With PET-MAD-S 1.6+D3(BJ) (machine-learned potential), we obtain for β-trilithium nitride [P6₃/mmc, No. 194] (-1.5% uniaxial deformation along [1-100]) an energy relative to the unstrained cell of 0.938 meV/atom and a uniaxial stress, positive in tension of -2.471 GPa. Calculations on α-elemental tin (+1.5% (110) biaxial strain) with GFN1-xTB (tight binding) yield an energy relative to the unstrained cell of 4.826 meV/atom and a mean in-plane stress, positive in tension of 1.395 GPa. Calculations on AgZr₂ [I4/mmm, No. 139] (-0.75% (001) biaxial strain) with EAM (force field) (remark: doubtful: it relaxed to a cell whose proportions differ from the given one's by over 8%) yield an energy relative to the unstrained cell of 0.144 meV/atom and a mean in-plane stress, positive in tension of -0.143 GPa. With SevenNet-l3i5 (machine-learned potential), we obtain for antiperovskite CdNNi₃ (+3% (001) biaxial strain) an energy relative to the unstrained cell of 13.73 meV/atom and a mean in-plane stress, positive in tension of 6.705 GPa. With GGA-PBEsol, we obtain for rutile SnO2 [P42/mnm] (+3% biaxial strain in the (001) plane) an energy relative to the unstrained cell of 17.63 meV/atom and a mean in-plane stress, positive in tension of 7.655 GPa. Calculations on 2H-carborundum (+1.5% (0001) biaxial strain) with PET-MAD-S 1.6 (machine-learned potential) yield an energy relative to the unstrained cell of 7.836 meV/atom and a mean in-plane stress, positive in tension of 7.881 GPa. Calculations on beta-cobalt monoaluminide ([110] axis strained by +2.25%, remaining dimensions unchanged) with EAM (force field) yield an energy relative to the unstrained cell of 5.316 meV/atom and a uniaxial stress, positive in tension of 6.842 GPa. Calculations on CdZnSe2 [P-4m2] (-1% uniaxial strain along [001]) with PET-OMAD-S (machine-learned potential) yield an energy relative to the unstrained cell of 0.275 meV/atom and a uniaxial stress, positive in tension of -0.352 GPa. With optB88-vdW, we obtain for InAl2N3 [I-4m2] (-4.5% biaxial strain in the (001) plane, other dimensions held) an energy relative to the unstrained cell of 64.62 meV/atom and a mean in-plane stress, positive in tension of -20.53 GPa. Calculations on antifluorite dilithium selenide (+1% (111) biaxial strain) with MS2 yield an energy relative to the unstrained cell of 0.864 meV/atom and a mean in-plane stress, positive in tension of 0.841 GPa. Calculations on α-zirconium [P6₃/mmc, No. 194] (+1.2% uniaxial deformation along [11-20]) with PET-OMat-S (machine-learned potential) yield an energy relative to the unstrained cell of 0.712 meV/atom and a uniaxial stress, positive in tension of 0.906 GPa. With PET-OMAD-S (machine-learned potential), we obtain for MgO₂Zn [R-3m, No. 166] (-0.8% uniaxial deformation along [1-100]) an energy relative to the unstrained cell of 0.465 meV/atom and a uniaxial stress, positive in tension of -2.000 GPa.